{"compound": "In2Rh2Ba3", "space_group": "C2/m", "method": "r2SCAN+rVV10, for the best-conducting or the mean polarisation", "remark": "above a zero of ε1 at 0.75 eV that is too damped to count", "lowest plasmon excitation energy (polarization-averaged or polarized along the best-conducting direction) [eV]": 8.68}
{"compound": "LaGe", "space_group": "Cmcm", "method": "r²SCAN", "r2SCAN square-wire resistivity ρ (w = 8 nm, T = 300 K, any SOC correction included) [μΩ-cm]": 68.0, "τ_Drude (300 K, r2SCAN, SOC-corrected where applicable) [fs]": 8.5, "Ziman resistivity ρe-ph at T = 77 K [μΩ-cm]": 12.30, "plasma frequency ωp (r²SCAN, with any spin-orbit correction) [eV]": 2.96, "phonon-limited TCR at 300 K (r2SCAN, including any SOC correction) [% per K]": 0.350, "r2SCAN electrical resistivity anisotropy ratio (max/min, including any SOC correction)": 1.63}